NiO6V2 in Amm2, no. 38, N dopant on an O site (2-fold site), N doping level: 16.7%; PBEsol+DMFT; long-time d-shell moment in the paramagnet (maximum over sites): 1.802 Bohr magnetons; maximum short-time (τ = 0) d-shell moment: 1.931 Bohr magnetons
LaMnF5 in C2/c, Fe substituting for Mn, 1 in 4; PBEsol+DMFT (remark: not the ground state); long-time d-shell moment in the paramagnet (maximum over sites): 4.916 Bohr magnetons; maximum short-time (τ = 0) d-shell moment: 4.924 Bohr magnetons
Sr4Ti4O11 in Pmm2; PBEsol+DMFT; long-time d-shell moment in the paramagnet (maximum over sites): 0.200 Bohr magnetons; maximum short-time (τ = 0) d-shell moment: 1.275 Bohr magnetons; quasiparticle mass enhancement factor m*/mb: 1.239
CoF6Sn in R-3, no. 148, Mn dopant on a Co site, substituted fraction x = 1/4; PBEsol+DMFT; long-time d-shell moment in the paramagnet (maximum over sites): 4.903 Bohr magnetons; maximum short-time (τ = 0) d-shell moment: 4.912 Bohr magnetons
Ni3Rh(0001) surface in P63/mmc, no. 194, film thickness 8.2 Å; PBEsol+DMFT; long-time d-shell moment in the paramagnet (maximum over sites): 0.470 Bohr magnetons; maximum short-time (τ = 0) d-shell moment: 1.238 Bohr magnetons; quasiparticle mass enhancement factor m*/mb: 2.163
Al4Co3Rh in P4/mmm, no. 123; PBEsol+DMFT; long-time d-shell moment in the paramagnet (maximum over sites): 0.184 Bohr magnetons; maximum short-time (τ = 0) d-shell moment: 1.333 Bohr magnetons
FeGe4La2(010) surface in Amm2, no. 38, film thickness 8.7 Å; PBEsol+DMFT; long-time d-shell moment in the paramagnet (maximum over sites): 1.194 Bohr magnetons; maximum short-time (τ = 0) d-shell moment: 2.009 Bohr magnetons; quasiparticle mass enhancement factor m*/mb: 1.721
Zr2TaNbN4 in P3m1, neutral Nb vacancy, 32-atom cell; PBEsol+DMFT; long-time d-shell moment in the paramagnet (maximum over sites): 0.068 Bohr magnetons; maximum short-time (τ = 0) d-shell moment: 1.557 Bohr magnetons
CaCu2O4Sr in I4/mmm, no. 139; PBEsol+DMFT; long-time d-shell moment in the paramagnet (maximum over sites): 0.208 Bohr magnetons; maximum short-time (τ = 0) d-shell moment: 0.777 Bohr magnetons; quasiparticle mass enhancement factor m*/mb: 1.881
MoS3SeV in P3m1, no. 156; PBEsol+DMFT; long-time d-shell moment in the paramagnet (maximum over sites): 0.500 Bohr magnetons; maximum short-time (τ = 0) d-shell moment: 1.831 Bohr magnetons
Cu2Sb-type AlGeMn, In dopant on a Ge site, substituted fraction x = 1/8; PBEsol+DMFT; long-time d-shell moment in the paramagnet (maximum over sites): 2.195 Bohr magnetons; maximum short-time (τ = 0) d-shell moment: 2.743 Bohr magnetons
O4TaTi in P2/c, no. 13; PBEsol+DMFT; long-time d-shell moment in the paramagnet (maximum over sites): 0.834 Bohr magnetons; maximum short-time (τ = 0) d-shell moment: 1.325 Bohr magnetons; quasiparticle mass enhancement factor m*/mb: 3.937